marcasite iron disulfide, (001) plane strained biaxially by -1.5% by DFT-HSE06 -> theoretical band gap Eg 2.18 eV